We ran r2SCAN+rVV10 on HNEtMe adsorbed on bare C54-TiSi2(001) (coverage 0.64 per nm², intact) (remark: the thin slab distorts; the surface is metastable, as it has a lower form) and found that its shortest N_ads–Ti_surf bond distance is 2.31 Å, its largest change in d(C–N) from the free to the adsorbed molecule is 0.033 Å and its largest change in d(C–H) from the free to the adsorbed molecule is -0.015 Å.

When the gas-phase ion-pair formation e⁻ + InMe2(OiPr) → InMe(OiPr)⁺ + CH3⁻ + e⁻ is calculated with ωB97M-V//ωB97X-D3(BJ) (remark: not checked against measurements), the thermochemical threshold at 0 K is 8.97 eV.

When cubic Laves phase Al₂La in Fd3̄m, cubic is calculated with TASK (remark: not checked against measurements), the combined area of the spin-up and spin-down Fermi surfaces is 17.2 Å⁻², the vF (Fermi-surface average) is 5.39 ×10⁵ m/s and the DOS at EF is 0.508 states/(eV atom).

When an O atom (bonded to 3 In and 1 Zn; 2.68 Å from the defect) at an O vacancy holding one H (charge -1; as H on metal; the missing O was bonded to 3 In and 1 Zn; nearest metals In at 1.8 Å, In at 2.0 Å, Zn at 2.1 Å, In at 3.2 Å and In at 3.4 Å) in In-Zn-O in the amorphous phase (In:Zn at. ratio 2:1) is calculated with r2SCAN (remark: such values missed their lab check; a learned potential made the glass; it may ionize in a larger cell; metals trap two of the electrons, and in HSE06 such forms are almost never as stable as charge +1; includes a lasting rearrangement of the glass), the C_Q (e²qQ/h) of ¹⁷O is -1.34 MHz and the η (EFG) is 0.67.

We ran B2GP-PLYP-D3(BJ)//ωB97X-D3(BJ) on the gas-phase ion-pair formation e⁻ + GeMe3(SiMe3) → GeMe3⁻ + SiMe3⁺ + e⁻ (remark: not checked against measurements) and found that its thermochemical threshold at 0 K is 8.28 eV.

When the gas-phase dissociative electron attachment e⁻ + GeCl3(dmp) → GeCl3 + dmp⁻ (dmp: 3-dimethylaminopropyl) is calculated with B2GP-PLYP-D3(BJ)//ωB97X-D3(BJ) (remark: not checked against measurements), the thermochemical threshold at 0 K is 3.51 eV.

We ran scalar-relativistic r2SCAN on a free pair of neutral rubidium and hafnium atoms (lowest electronic state found, spin-unrestricted) and found that its net number of unpaired electrons at 0.35 Å is 1, its net number of unpaired electrons at 0.4 Å is 1, its net number of unpaired electrons at 0.45 Å is 3, its net number of unpaired electrons at 0.5 Å is 3, its net number of unpaired electrons at 0.6 Å is 1 and its net number of unpaired electrons at 0.7 Å is 1.

We ran r2SCAN+rVV10 on the reaction IrCl2(CO)2* + CO(g) → IrCl2(CO)3* at the added Ir atom (originally bonded to 3 Ir) on Ir(111) with an adatom (1.59 nm² cell) (remark: not checked against measurements; a state may be metastable) and found that its ligand uptake energy (negative = exothermic) is -1.44 eV.